Relaxed structures from a DFT study of interstitial C near the interface of SiO2 on 4H-SiC(1-100)

They can include metastable forms and reference structures, such as a clean host or a free molecule. Learned potentials proposed many of the starting structures, and made any amorphous part.

A periodic cell (C81H4O69Si112, charge +4), relaxed in r2SCAN:
266
Lattice="12.3112 0 0 0 10.0772 0 -0.1149 0.7693 25.09" pbc="T T T"
Si 7.607 5.176 0.128
Si 4.512 5.314 0.124
C 7.792 7.088 0.115
C 4.6 7.231 0.102
H 3.009 10.07 0.141
C 1.472 7.214 0.202
Si 10.736 5.145 0.297
Si 1.476 5.324 0.266
C 10.719 7.044 0.304
C 6.065 4.628 1.029
Si 6.124 7.839 1.014
Si 6.073 2.743 1.099
Si 12.289 2.68 1.124
Si 3.014 2.822 1.087
C 9.144 4.583 1.109
C 12.294 4.572 1.142
Si 3.04 7.806 1.095
C 6.148 9.71 1.104
C 9.174 9.707 1.142
Si 9.171 2.736 1.195
C 3.027 4.717 1.161
Si 9.2 7.842 1.195
Si 12.284 7.814 1.16
C 3.025 9.671 1.166
C 12.215 9.677 1.165
Si 1.483 0.232 2.018
Si 4.568 0.254 1.985
Si 7.628 0.274 2.023
C 1.517 2.123 2.013
C 4.54 2.148 1.984
C 10.73 2.11 2.047
C 7.616 2.159 2.045
Si 10.711 0.225 2.066
Si 6.088 5.271 2.836
C 6.113 7.171 2.795
Si 12.29 5.233 2.904
Si 3.036 5.289 2.917
Si 9.172 5.259 2.881
C 12.265 7.138 2.914
C 3.038 7.178 2.888
C 9.183 7.162 2.934
Si 7.595 7.86 3.681
Si 1.505 2.734 3.796
Si 10.745 2.721 3.798
Si 4.551 2.757 3.774
Si 7.624 2.778 3.807
C 1.504 4.627 3.824
C 10.728 4.601 3.764
C 4.58 4.65 3.788
C 7.637 4.682 3.794
Si 1.509 7.778 3.806
Si 4.572 7.804 3.753
Si 10.742 7.77 3.823
C 1.48 9.662 3.804
C 4.57 9.687 3.776
C 7.62 9.72 3.772
C 10.7 9.658 3.851
Si 9.14 0.269 4.642
Si 3.024 0.219 4.686
Si 12.265 0.203 4.709
Si 6.079 0.257 4.675
C 3.034 2.114 4.69
C 6.097 2.144 4.678
C 12.271 2.097 4.698
C 9.183 2.163 4.708
Si 10.883 5.149 5.514
C 4.587 7.159 5.545
C 7.599 7.375 5.501
Si 1.535 5.232 5.607
Si 4.584 5.264 5.567
Si 7.635 5.332 5.559
C 10.948 7.017 5.558
C 1.553 7.13 5.594
C 8.634 8.193 6.149
Si 6.109 2.759 6.446
C 9.036 9.578 6.378
Si -0.025 2.669 6.486
Si 3.036 2.726 6.468
Si 9.209 2.735 6.496
C -0.001 4.551 6.513
C 3.068 4.613 6.493
C 6.138 4.66 6.455
C 9.251 4.812 6.514
Si 0.061 7.744 6.519
Si 3.066 7.767 6.485
Si 6.031 7.847 6.48
C 12.259 9.62 6.487
C 3.026 9.654 6.471
C 6.068 9.709 6.463
Si 9.626 6.91 6.77
C 4.585 2.123 7.331
Si 4.545 0.233 7.365
Si 7.577 0.248 7.368
C 1.499 2.072 7.367
C 7.66 2.139 7.351
C 10.72 2.054 7.384
Si 10.706 10.184 7.382
Si 1.495 10.263 7.389
Si 6.125 5.249 8.243
C 6.173 7.144 8.219
Si -0.017 5.199 8.306
Si 3.068 5.23 8.29
C -0.012 7.1 8.304
C 3.083 7.125 8.267
Si 9.232 5.131 8.464
C 9.295 6.992 8.518
Si 1.501 2.688 9.146
Si 4.592 2.721 9.098
C 7.634 4.572 9.141
C 4.6 9.629 9.12
C 7.692 9.643 9.119
Si 7.654 2.696 9.157
Si 10.778 2.655 9.211
C 1.512 4.578 9.167
C 4.624 4.609 9.177
Si 1.545 7.735 9.182
Si 4.633 7.746 9.155
Si 7.686 7.754 9.176
C 1.51 9.619 9.161
C 10.753 9.607 9.181
C 10.778 4.536 9.267
Si 10.808 7.726 9.3
C 3.062 2.047 9.932
C 6.109 2.067 9.974
C 9.2 2.065 10.037
Si 3.067 10.227 10.033
Si 6.128 10.264 10.012
C 0.002 2.068 10.127
Si -0.004 10.248 10.107
Si 9.223 10.255 10.066
Si 1.507 5.227 10.948
Si 7.635 5.242 10.891
C 4.684 7.122 10.933
Si 4.649 5.229 11.005
C 1.541 7.117 10.95
C 7.687 7.138 10.952
Si 10.767 5.227 11.086
C 10.755 7.122 11.075
Si 3.049 2.7 11.64
Si 6.057 2.68 11.731
Si 9.245 2.659 11.807
C 3.052 4.585 11.767
C 9.109 4.555 11.829
Si 3.129 7.695 11.802
C 3.089 9.566 11.807
C 6.154 9.682 11.774
C 9.235 9.678 11.849
C 6.208 4.551 11.892
Si 0.015 7.749 11.878
Si 6.182 7.803 11.861
Si 9.192 7.801 11.916
C -0.005 9.611 11.896
Si 0.008 2.737 11.955
C -0.013 4.627 11.97
C 4.526 2.084 12.614
C 1.631 2.032 12.683
C 7.599 2.112 12.67
C 10.742 2.066 12.741
Si 1.583 10.203 12.726
Si 4.602 10.273 12.682
Si 7.676 10.303 12.708
Si 10.784 10.265 12.826
O 8.712 4.906 13.179
O 3.313 6.918 13.243
O 0.002 7.092 13.367
Si 3.019 5.331 13.493
O 6.385 7.475 13.473
O 8.965 7.524 13.527
Si 7.136 4.465 13.569
Si 0.116 5.491 13.679
H 10.671 2.462 13.766
O 7.383 2.829 13.88
O 2.135 2.509 13.966
H 4.649 9.803 14.08
Si 3.78 2.764 14.171
O 1.598 5.217 14.235
O 1.731 9.678 14.235
O 7.622 9.69 14.208
O 4.044 4.388 14.331
Si 7.652 8.058 14.379
O 10.825 9.795 14.376
O 11.37 5.065 14.801
O 6.65 5.099 14.916
O 4.231 2.055 15.513
Si 1.753 8.97 15.7
O 2.784 7.712 15.757
Si 11.179 9.384 15.926
O 7.631 7.772 15.955
O 0.226 8.494 15.973
O 10.997 3.078 16.444
Si 11.313 4.665 16.381
Si 6.094 5.149 16.451
O 5.057 6.39 16.476
O 9.931 8.643 16.59
O 11.493 0.598 16.815
O 2.269 10.086 16.76
Si 3.969 7.505 16.866
Si 4.193 2.815 16.958
O 5.483 3.761 16.997
O 2.943 3.835 17.071
O 0.439 4.919 17.115
O 10.102 5.45 17.08
O 4.603 9.004 17.128
O 7.408 5.268 17.323
Si 8.494 8.331 17.262
Si 11.679 2.025 17.472
O 0.92 2.411 17.704
Si 1.519 3.914 17.818
Si 3.566 10.131 17.752
O 7.751 9.628 17.94
O 4.154 1.551 17.967
Si 8.802 5.53 18.042
O 3.224 7.076 18.245
O 8.679 7.139 18.377
O 11.011 2.157 18.931
O 8.919 4.366 19.181
O 3.141 9.574 19.215
O 1.785 4.339 19.353
Si 8.008 10.21 19.464
Si 3.305 7.998 19.577
O 9.586 9.795 19.572
O 7.882 1.783 19.758
O 4.792 7.773 20.167
Si 8.561 3.225 20.306
O 11.681 8.143 20.309
Si 11.272 2.158 20.528
O 2.078 7.586 20.523
O 7.019 9.316 20.455
Si 10.68 9.38 20.675
Si 1.183 4.334 20.845
O 0.189 3.075 21.026
Si 6.108 8.078 21.032
O 11.543 10.708 21.023
O 9.888 2.757 21.121
O 0.359 5.725 21.072
Si 0.581 7.328 21.054
O 6.936 6.685 21.222
O 7.762 4.151 21.43
O 2.43 4.149 21.911
O 9.681 8.987 21.898
Si 7.774 5.621 22.11
O 9.224 6.404 22.345
O 5.533 8.37 22.526
O 0.54 7.913 22.572
Si 9.356 7.887 22.969
O 2.917 8.967 23.066
Si 2.736 4.522 23.439
Si 4.461 8.968 23.54
Si 1.385 8.817 23.582
O 4.087 5.437 23.727
O 7.286 5.472 23.678
O 0.764 10.334 23.667
O 4.923 10.542 23.694
O 7.622 0.938 23.821
O 10.48 0.904 23.857
O 1.457 5.446 23.874
O 8.019 8.293 23.898
H 10.682 5.497 23.98
O 10.566 8.187 24.053
Si 11.973 1.078 24.515
Si 6.136 1.173 24.483
Si 9.052 1.257 24.535
O 2.846 3.29 24.546
O -0.107 2.693 24.742
O 5.942 2.779 24.716
O 9.061 2.873 24.787

A periodic cell (C81H4O69Si112, charge +4), relaxed in r2SCAN:
266
Lattice="12.3112 0 0 0 10.0772 0 -0.1149 0.7693 25.09" pbc="T T T"
Si 7.639 5.178 0.134
Si 4.545 5.31 0.129
C 7.824 7.09 0.124
C 4.645 7.226 0.126
C 1.512 7.215 0.205
H 3.07 10.066 0.152
Si 10.766 5.146 0.296
Si 1.502 5.324 0.268
C 10.765 7.045 0.29
C 6.096 4.623 1.035
Si 6.179 7.829 1.034
Si 0.012 2.688 1.127
Si 6.116 2.736 1.103
Si 3.047 2.815 1.081
C 0.011 4.579 1.149
C 9.173 4.586 1.11
Si 3.078 7.8 1.099
C 6.21 9.701 1.124
C 9.236 9.711 1.128
Si 9.214 2.741 1.195
C 3.055 4.71 1.156
Si 0.01 7.818 1.155
Si 9.245 7.846 1.174
C 3.074 9.664 1.176
C 12.264 9.684 1.158
Si 1.528 0.232 2.016
Si 4.622 0.235 1.986
Si 7.706 0.271 2.025
C 1.554 2.124 2.012
C 4.578 2.126 1.976
C 7.659 2.157 2.048
Si 10.764 0.24 2.064
C 10.769 2.129 2.053
Si 6.125 5.262 2.841
C 6.18 7.167 2.846
Si -0.012 5.239 2.917
Si 3.046 5.283 2.904
Si 9.211 5.263 2.881
C -0.008 7.14 2.909
C 3.076 7.174 2.893
C 9.253 7.162 2.899
Si 7.719 7.857 3.692
Si 1.532 2.733 3.795
Si 4.576 2.725 3.754
Si 7.689 2.777 3.81
Si 10.773 2.75 3.813
C 1.524 4.627 3.824
C 4.592 4.605 3.752
C 10.743 4.641 3.801
C 7.66 4.685 3.8
Si 1.53 7.778 3.805
Si 4.615 7.782 3.761
Si 10.787 7.788 3.814
C 1.53 9.662 3.804
C 4.644 9.673 3.802
C 7.73 9.716 3.778
C 10.773 9.669 3.828
Si 6.194 0.286 4.608
Si 0.005 0.22 4.711
Si 3.074 0.202 4.683
Si 9.259 0.252 4.706
C -0.008 2.116 4.701
C 3.065 2.094 4.686
C 9.225 2.143 4.707
C 6.137 2.166 4.679
Si 4.445 5.14 5.503
C 4.416 7.012 5.514
C 7.716 7.396 5.542
Si 1.481 5.232 5.605
Si 7.674 5.308 5.572
Si 10.747 5.263 5.582
C 1.48 7.13 5.594
C 10.761 7.152 5.586
C 6.693 8.267 6.149
C 6.313 9.635 6.368
Si -0.02 2.727 6.48
Si 3.038 2.67 6.472
Si 6.129 2.731 6.464
Si 9.23 2.761 6.48
C 3.011 4.552 6.507
C 12.256 4.614 6.497
C 9.189 4.668 6.475
C 6.073 4.768 6.495
Si 2.987 7.738 6.496
Si -0.026 7.768 6.508
Si 9.317 7.845 6.512
C 3.082 9.619 6.464
C 0.001 9.653 6.489
C 9.284 9.707 6.491
Si 5.761 6.914 6.7
C 4.62 2.053 7.321
Si 4.637 10.201 7.342
Si 10.806 0.237 7.408
Si 7.783 0.264 7.381
C 1.503 2.071 7.365
C 7.679 2.145 7.356
C 10.761 2.131 7.397
Si 1.53 10.262 7.388
Si 3.03 5.196 8.303
Si 12.257 5.232 8.29
Si 9.211 5.252 8.277
C 3.048 7.099 8.28
C 9.199 7.146 8.251
C 12.264 7.124 8.286
Si 6.105 5.122 8.417
C 6.09 6.985 8.451
Si 1.486 2.688 9.145
Si 4.581 2.655 9.109
C 7.685 4.572 9.142
C 4.619 9.591 9.12
C 7.684 9.644 9.122
Si 7.681 2.699 9.162
Si 10.765 2.725 9.199
C 4.564 4.534 9.217
C 1.475 4.578 9.164
C 10.717 4.615 9.221
Si 1.496 7.735 9.18
Si 4.566 7.714 9.233
Si 7.68 7.753 9.176
Si 10.734 7.758 9.2
C 1.509 9.619 9.159
C 10.768 9.647 9.175
C 3.046 2.022 9.934
C 6.119 2.061 9.976
C 9.21 2.073 10.037
Si 3.059 10.21 10.03
Si 6.14 10.257 10.015
C -0.015 2.094 10.122
Si -0.014 10.266 10.109
Si 9.236 10.266 10.068
Si 1.47 5.227 10.946
Si 7.641 5.244 10.891
C 1.506 7.117 10.948
C 7.679 7.139 10.948
Si 4.614 5.206 11.048
Si 10.725 5.254 11.038
C 4.635 7.102 10.992
C 10.7 7.144 10.998
Si 3.028 2.69 11.642
Si 6.051 2.676 11.735
Si 9.235 2.668 11.809
C 3.009 4.575 11.781
C 9.1 4.556 11.827
Si 3.081 7.69 11.833
Si -0.038 7.754 11.836
C 3.076 9.562 11.807
C 6.143 9.674 11.776
C 9.226 9.686 11.848
Si -0.015 2.748 11.948
C 6.2 4.546 11.89
C 12.252 4.638 11.945
Si 6.167 7.796 11.868
Si 9.176 7.813 11.904
C -0.02 9.616 11.893
C 4.512 2.084 12.614
C 1.61 2.031 12.684
C 7.593 2.108 12.669
C 10.731 2.071 12.743
Si 1.563 10.201 12.727
Si 4.59 10.27 12.683
Si 7.665 10.304 12.709
Si 10.772 10.273 12.829
O 8.704 4.911 13.182
O 3.236 6.915 13.274
O 12.222 7.09 13.325
Si 2.957 5.323 13.508
O 6.386 7.467 13.476
O 8.967 7.53 13.518
Si 7.135 4.459 13.572
Si 0.049 5.495 13.655
H 10.665 2.468 13.768
O 7.367 2.825 13.884
O 2.116 2.502 13.967
H 4.639 9.801 14.081
Si 3.76 2.765 14.172
O 1.527 5.212 14.227
O 1.732 9.67 14.232
O 7.616 9.688 14.207
O 3.997 4.393 14.341
Si 7.655 8.056 14.377
O 10.819 9.805 14.379
O 11.321 5.064 14.794
O 6.634 5.093 14.914
O 4.218 2.058 15.512
Si 1.75 8.968 15.701
O 2.777 7.709 15.771
Si 11.175 9.385 15.926
O 7.634 7.768 15.953
O 0.221 8.494 15.965
O 10.991 3.071 16.439
Si 11.298 4.66 16.373
Si 6.089 5.148 16.451
O 5.058 6.394 16.474
O 9.932 8.636 16.588
O 11.489 0.592 16.827
O 2.264 10.086 16.762
Si 3.971 7.507 16.87
Si 4.183 2.819 16.958
O 5.474 3.761 16.998
O 2.936 3.843 17.07
O 0.427 4.917 17.1
O 10.094 5.442 17.085
O 4.601 9.009 17.125
O 7.402 5.264 17.325
Si 8.495 8.327 17.262
Si 11.677 2.025 17.472
O 0.918 2.413 17.695
Si 1.509 3.919 17.812
Si 3.562 10.133 17.752
O 7.758 9.626 17.943
O 4.144 1.556 17.966
Si 8.795 5.526 18.046
O 3.241 7.075 18.255
O 8.675 7.136 18.378
O 11.019 2.169 18.934
O 8.913 4.365 19.187
O 3.146 9.575 19.216
O 1.773 4.345 19.347
Si 8.023 10.206 19.467
Si 3.32 8.001 19.584
O 9.602 9.793 19.569
O 7.894 1.778 19.765
O 4.806 7.782 20.178
Si 8.569 3.222 20.314
O 11.698 8.145 20.321
Si 11.284 2.163 20.531
O 2.095 7.584 20.53
O 7.039 9.312 20.46
Si 10.694 9.383 20.676
Si 1.192 4.339 20.848
O 0.2 3.078 21.035
Si 6.129 8.073 21.036
O 11.558 10.712 21.02
O 9.899 2.758 21.126
O 0.371 5.729 21.086
Si 0.6 7.332 21.064
O 6.952 6.676 21.218
O 7.774 4.145 21.443
O 2.449 4.155 21.907
O 9.693 8.992 21.898
Si 7.792 5.619 22.114
O 9.241 6.405 22.344
O 5.568 8.358 22.538
O 0.574 7.92 22.58
Si 9.372 7.888 22.968
O 2.964 8.96 23.081
Si 2.76 4.525 23.436
Si 1.427 8.82 23.586
Si 4.506 8.959 23.558
O 4.11 5.443 23.728
O 7.308 5.477 23.685
O 0.817 10.343 23.665
O 4.973 10.53 23.716
O 7.672 0.939 23.821
O 10.533 0.913 23.847
O 1.478 5.442 23.877
O 8.038 8.293 23.895
H 10.708 5.49 23.981
O 10.597 8.184 24.04
Si 12.023 1.087 24.511
Si 6.191 1.164 24.495
Si 9.105 1.264 24.528
O 2.881 3.289 24.54
O -0.066 2.702 24.743
O 5.988 2.77 24.723
O 9.105 2.879 24.786

A periodic cell (C81H4O69Si112), relaxed in r2SCAN:
266
Lattice="12.3112 0 0 0 10.0772 0 -0.1149 0.7693 25.09" pbc="T T T"
C 4.608 7.191 0.138
Si 7.625 5.164 0.171
Si 4.532 5.278 0.156
C 7.764 7.069 0.19
C 1.496 7.183 0.222
H 3.04 10.033 0.158
Si 10.755 5.14 0.333
Si 1.485 5.293 0.296
C 10.747 7.033 0.356
C 6.076 4.575 1.036
Si 6.164 7.772 1.038
Si 6.097 2.689 1.121
Si 12.302 2.65 1.142
Si 3.032 2.785 1.111
C 9.157 4.536 1.111
Si 3.061 7.765 1.115
C 6.172 9.653 1.149
Si 9.188 2.69 1.21
C -0.005 4.537 1.158
C 3.038 4.679 1.17
Si 9.219 7.754 1.182
Si 12.288 7.76 1.166
C 3.049 9.634 1.182
C 9.198 9.648 1.165
C 12.245 9.637 1.173
Si 1.506 0.197 2.028
Si 4.596 0.206 2.01
C 1.532 2.09 2.02
C 4.554 2.105 1.994
C 7.634 2.074 2.047
Si 7.669 0.18 2.08
Si 10.736 0.178 2.071
C 10.75 2.073 2.053
C 6.149 7.123 2.834
Si 6.105 5.222 2.855
Si 9.181 5.204 2.897
Si 12.292 5.207 2.929
Si 3.048 5.257 2.933
C 3.056 7.145 2.905
C 9.211 7.101 2.932
C 12.29 7.107 2.927
Si 1.516 2.711 3.807
Si 4.572 2.717 3.79
Si 7.639 2.709 3.798
Si 10.753 2.715 3.808
C 1.514 4.602 3.83
C 4.584 4.609 3.794
C 7.637 4.575 3.762
C 10.738 4.585 3.786
Si 7.668 7.721 3.795
Si 10.746 7.719 3.824
Si 1.516 7.754 3.813
Si 4.605 7.761 3.774
C 1.506 9.641 3.809
C 4.6 9.649 3.789
C 10.749 9.613 3.837
C 7.688 9.625 3.859
Si 9.242 0.275 4.648
Si -0.022 0.189 4.713
Si 3.053 0.19 4.69
Si 6.12 0.204 4.706
C 3.044 2.088 4.694
C 6.111 2.095 4.688
C 9.199 2.141 4.677
C 12.281 2.088 4.706
Si 7.611 5.147 5.548
C 7.601 6.999 5.522
Si 1.511 5.238 5.605
Si 4.579 5.245 5.573
Si 10.766 5.167 5.57
C 10.782 7.045 5.577
C 1.51 7.131 5.597
C 4.596 7.139 5.564
Si -0.018 2.726 6.482
Si 3.035 2.714 6.47
Si 6.09 2.719 6.472
Si 9.176 2.674 6.508
C -0.024 4.597 6.494
C 3.047 4.606 6.488
C 6.087 4.59 6.462
C 9.197 4.589 6.478
Si 9.189 7.282 6.474
Si 12.276 7.736 6.5
Si 3.059 7.751 6.473
Si 6.148 7.764 6.465
C -0.02 9.629 6.489
C 3.04 9.637 6.471
C 6.092 9.664 6.462
C 9.275 10.139 6.484
C 8.715 8.913 6.76
C 4.561 2.087 7.336
Si 10.847 0.296 7.41
C 1.496 2.08 7.36
C 7.588 2.144 7.391
C 10.78 2.161 7.417
Si 1.517 10.262 7.372
Si 4.57 10.274 7.35
Si 7.618 10.301 7.4
Si 6.119 5.236 8.231
C 6.149 7.133 8.234
Si 3.052 5.233 8.278
Si 9.206 5.16 8.31
Si 12.263 5.227 8.283
C 9.224 7.021 8.334
C -0.035 7.12 8.283
C 3.062 7.127 8.264
Si 1.484 2.702 9.133
Si 4.582 2.716 9.089
Si 7.629 2.726 9.143
C 7.635 4.6 9.123
Si 4.624 7.745 9.138
Si 7.68 7.771 9.137
C 4.592 9.629 9.123
Si 10.76 2.728 9.212
C 1.489 4.593 9.151
C 4.604 4.607 9.168
C 10.742 4.599 9.234
Si 1.516 7.749 9.152
Si 10.736 7.745 9.179
C 1.499 9.635 9.155
C 10.747 9.649 9.153
C 7.67 9.668 9.184
C 3.044 2.056 9.925
C 6.085 2.082 9.984
C 9.188 2.101 10.024
Si 3.058 10.236 10.014
Si 6.117 10.28 10.019
Si 9.207 10.298 10.05
C -0.014 2.098 10.122
Si -0.026 10.273 10.088
Si 1.482 5.243 10.922
Si 7.64 5.258 10.86
C 1.516 7.135 10.932
C 4.662 7.125 10.928
C 7.675 7.154 10.936
Si 4.644 5.232 10.985
Si 10.717 5.272 11.033
C 10.713 7.166 10.995
Si 3.03 2.708 11.623
Si 6.055 2.689 11.731
Si 9.203 2.7 11.801
C 3.03 4.597 11.751
C 9.116 4.578 11.786
Si 3.109 7.707 11.777
Si -0.031 7.774 11.815
Si 6.17 7.813 11.837
C 3.068 9.578 11.8
C 6.125 9.685 11.783
C 9.22 9.709 11.841
Si -0.018 2.762 11.939
C 6.2 4.564 11.871
C -0.046 4.659 11.935
Si 9.171 7.833 11.874
C -0.025 9.635 11.885
C 4.506 2.099 12.607
C 7.598 2.127 12.64
C 1.606 2.059 12.662
C 10.729 2.099 12.724
Si 1.562 10.231 12.693
Si 4.581 10.284 12.67
Si 7.644 10.338 12.682
Si 10.756 10.301 12.796
O 8.693 4.955 13.16
O 3.28 6.935 13.232
O 12.241 7.115 13.318
Si 7.148 4.459 13.534
Si 2.988 5.344 13.458
O 6.38 7.497 13.466
O 8.973 7.571 13.508
Si 0.08 5.517 13.621
H 10.659 2.488 13.749
O 7.303 2.845 13.895
O 2.112 2.529 13.965
Si 3.757 2.782 14.139
H 4.604 9.828 14.076
O 1.561 5.258 14.204
O 1.71 9.724 14.224
O 7.61 9.724 14.197
O 4 4.41 14.335
Si 7.654 8.093 14.338
O 10.82 9.832 14.367
O 11.374 5.096 14.8
O 6.647 5.129 14.881
O 4.196 2.081 15.501
O 2.789 7.749 15.738
Si 1.752 9.003 15.667
O 7.647 7.807 15.932
Si 11.182 9.411 15.894
O 0.229 8.518 15.965
Si 11.322 4.688 16.364
Si 6.101 5.168 16.397
O 11.009 3.1 16.45
O 5.069 6.419 16.461
O 9.95 8.672 16.601
O 11.509 0.617 16.803
Si 3.98 7.536 16.831
O 2.269 10.103 16.755
Si 4.188 2.846 16.928
O 5.478 3.791 16.974
O 2.946 3.871 17.084
O 0.437 4.939 17.132
O 10.109 5.459 17.083
O 4.615 9.036 17.101
Si 8.5 8.35 17.239
O 7.405 5.277 17.297
Si 11.69 2.039 17.466
O 0.93 2.43 17.704
Si 3.575 10.157 17.729
Si 1.523 3.936 17.827
O 4.155 1.581 17.948
Si 8.794 5.54 18.023
O 7.767 9.641 17.952
O 3.24 7.107 18.214
O 8.675 7.15 18.353
O 11.027 2.153 18.928
O 8.903 4.368 19.16
O 3.171 9.596 19.198
O 1.801 4.34 19.364
Si 8.016 10.206 19.487
Si 3.326 8.015 19.556
O 9.591 9.795 19.603
O 7.888 1.788 19.772
O 4.813 7.776 20.136
Si 8.561 3.246 20.315
O 11.691 8.154 20.332
Si 11.279 2.159 20.529
O 2.083 7.595 20.473
O 7.014 9.316 20.461
Si 10.672 9.374 20.726
Si 1.201 4.338 20.864
O 0.2 3.078 21.013
O 11.54 10.715 21.033
O 9.902 2.781 21.105
O 0.379 5.732 21.058
Si 0.604 7.339 21.062
Si 6.11 8.066 21.052
O 6.934 6.673 21.219
O 7.777 4.174 21.431
O 2.439 4.143 21.927
O 9.672 8.977 21.926
Si 7.798 5.645 22.146
O 9.239 6.424 22.334
O 5.495 8.337 22.518
O 0.608 7.899 22.566
Si 9.374 7.891 23.051
O 2.937 8.959 23.094
Si 2.744 4.506 23.474
Si 1.407 8.791 23.629
Si 4.474 8.925 23.598
O 4.095 5.417 23.736
O 7.307 5.47 23.697
O 0.776 10.308 23.667
O 4.964 10.491 23.728
O 7.646 0.896 23.845
O 10.498 0.868 23.875
O 1.46 5.421 23.887
O 7.998 8.242 23.889
H 10.697 5.491 24.013
O 10.651 8.126 24.029
Si 11.989 1.038 24.545
Si 6.171 1.115 24.542
Si 9.072 1.201 24.585
O 2.859 3.261 24.554
O -0.087 2.658 24.749
O 5.955 2.724 24.73
O 9.082 2.823 24.797
